Simulation summary

Mg2Zn6S5Se3 (P3m1, trigonal), Hg atom occupying a Zn lattice site (Hg_Zn) (site 3 of 6), site fraction 1/18 by r2SCAN+SOC (remark: doubtful: it includes the strain energy of another functional's geometry) -> ΔE_sub 1.3 eV
Mg2TaN3 (C2/m), (010) surface, 4.6 Å film by PET-MAD-S 1.6 (machine-learned potential) -> surface energy σ 3.7 J/m²
Rh4Cu3NiAl4 (Amm2, orthorhombic) by DFT (r2SCAN) -> ΔEf -0.3 eV/atom
orthorhombic SrCuO2 (1 0 0) surface, slab thickness = 7.2 Å by DFT (r2SCAN) -> electronic density of states near the Fermi level (within about 0.2 eV) 0.267 states/eV per atom
Ti2NbMoSe8 (P1, triclinic), Bi atom occupying a Se lattice site (Bi_Se) (site 1 of 4), site fraction 1/32 by rVV10 -> ΔE_sub 1.7 eV
RbCl3 (1 0 0) surface (P-1, triclinic), slab thickness = 5.5 Å by DFT (r2SCAN) -> nearest-neighbor distance averaged over all atoms 2.538 angstrom, slab thickness between the outermost nuclei 4.353 angstrom, shortest interatomic distance 2.284 angstrom
TaRh4Al5 (1 1 0) surface (P4/mmm, tetragonal), slab thickness = 6.2 Å by hybrid DFT (HSE06) -> WF 4.6 eV
La2InGa (1 1 0) surface (Fm-3m, cubic), slab thickness = 16.2 Å by r2SCAN+D3(BJ)-ATM -> electronic density of states near the Fermi level (within about 0.2 eV) 0.643 states/eV per atom
Cd3ZnS3Se (0 1 0) surface (Cm, monoclinic), slab thickness = 10.2 Å by optB88-vdW -> EA 4.5 eV
Sr2Pd2Ga (Fdd2), (100) surface, 7.6 Å film by DFT (PBEsol) -> WF 3.0 eV
IrRh2CoAl4 (10-10) surface (R-3m, rhombohedral), slab thickness = 3.6 Å by r2SCAN+rVV10 -> electronic density of states near the Fermi level (within about 0.2 eV) 0.415 states/eV per atom, near-EF spin polarization -19.97 %, highest spin moment of any atom 1.867 μ_B
Pb2SnSTe2 (11-20) surface (P3m1, trigonal), slab thickness = 11.0 Å by MS1 -> ionisation energy 4.6 eV
NbMo3 (R-3m, rhombohedral) by DFT (PBEsol) -> wavenumber of the lowest-lying optical phonon at the Brillouin zone centre (negative if imaginary) 161.8 cm⁻¹
D022 NbAl3 (I4/mmm), As substituting for Nb, 20% As by DFT (PBEsol) -> electronic density of states near the Fermi level (within about 0.4 eV) 0.266 states/eV per atom
CoCr2Se4 (0 0 1) surface (C2/m, monoclinic), slab thickness = 16.3 Å by DFT (PBEsol) -> nearest-neighbor distance averaged over all atoms 2.398 angstrom, slab thickness between the outermost nuclei 15.51 angstrom, shortest interatomic distance 2.294 angstrom
MnFe7 (I4/mmm), (100) surface, 7.9 Å film by DFT (PBEsol) -> nearest-neighbor distance averaged over all atoms 2.384 angstrom, slab thickness between the outermost nuclei 5.894 angstrom, shortest interatomic distance 2.376 angstrom
ScRhCu2 (I4/mmm), (100) surface, 3.7 Å film by hybrid DFT (HSE06) (remark: doubtful: it includes the strain energy of another functional's geometry) -> surface energy σ 1.6 J/m²
Ge2Si (P-3m1) by DFT (r2SCAN) -> unit cell dimension a 3.952 angstrom, c-axis length 19.34 angstrom
GeSiO4 (P2221, orthorhombic), neutral vacant O site (Va_O) (next to 2 Si), 24-atom host supercell, chemical potentials taken from the elemental phases by SCAN+rVV10 -> defect formation enthalpy ΔHf 5.7 eV
K6H4ClF (C2/m, monoclinic) by DFT (PBEsol) -> K0 16 GPa
Sr2Pd3InSn4 (P-4m2), neutral Sn interstitial, 30-atom cell by TM -> electronic density of states near the Fermi level (within about 0.4 eV) 0.367 states/eV per atom
Cs2SnCl4Br2 (I4/mmm, tetragonal), I atom occupying a Cl lattice site (I_Cl), site fraction 1/16 by hybrid DFT (HSE06) -> unit cell dimension a 7.758 angstrom, c-axis length 10.79 angstrom, average distance from the impurity site to its closest neighbour 2.823 angstrom, ΔV/V (per-atom volumes) 2.103 %
NbMoSi (Pnma, orthorhombic) by WC (remark: doubtful: it includes the strain energy of another functional's geometry) -> ΔEf -0.5 eV/atom
AlInV2O8 (C2/m, monoclinic) by DD-r2SCANH -> computed band gap 5.6 eV